First-principles data

DFT-r2SCAN run on Ti2CN in P4/nmm, tetragonal finished: computed energy gap = 0.00 eV